[ReO<sub>3</sub>(O<sub>2</sub>)]⁻ in aqueous solution, roughly trigonal bipyramidal, singlet, ligand bound by 2 O; ligand, in any protonation state: peroxide
functional: ωB97M-V/SMD//B3LYP-D4 with no outer waters
HOMO energy: -9.936 eV
LUMO energy (may be a diffuse state): 0.076 eV
implicit solvation energy: -238.6 kJ mol⁻¹
electric dipole moment with respect to the center of mass: 0.86 D

Ga(C<sub>2</sub>H<sub>4</sub>N<sub>4</sub>)(H<sub>2</sub>O)<sub>5</sub>³⁺ (aq), octahedral, singlet, ligand bound by 1 ring N, protonated at ring N; ligand, in any protonation state: 3-amino-1,2,4-triazole
functional: ωB97M-V/SMD//B3LYP-D4 with no outer waters
HOMO energy: -9.480 eV
LUMO energy (may be a diffuse state): 0.147 eV
implicit solvation energy: -1883.4 kJ mol⁻¹
electric dipole moment with respect to the center of mass: 17.07 D

aqueous [As(C4H3O6)(OH)3]⁻, octahedral, singlet, ligand bound by 2 alcohol O and 1 carboxyl O, protonated at carboxyl O; ligand, in any protonation state: L-tartrate
functional: ωB97M-V/SMD//B3LYP-D4 with no outer waters
HOMO energy: -9.742 eV
LUMO energy (may be a diffuse state): 0.674 eV
implicit solvation energy: -268.6 kJ mol⁻¹
electric dipole moment with respect to the center of mass: 9.42 D

aqueous C6H7NO6²⁻, singlet, protonated at amine N; ligand, in any protonation state: nitrilotriacetate
functional: ωB97M-V/SMD//B3LYP-D4 with no outer waters
HOMO energy: -9.817 eV
LUMO energy (may be a diffuse state): 1.004 eV
implicit solvation energy: -800.9 kJ mol⁻¹
electric dipole moment with respect to the center of mass: 11.17 D